Simulation summary

crystal; symmetry; case; theory; result
KTmBr4; C2/c; (100) surface; r2SCAN+rVV10; γ_surf 0.10 J/m2
ordered Sb2Se2.625S0.375; P-1; As at the Se position; the study of a defect (r2SCAN+rVV10, against HSE06's band edges); ΔHf of the defect at EF = E_VBM + Eg/2 in its most favorable growth limit 0.56 eV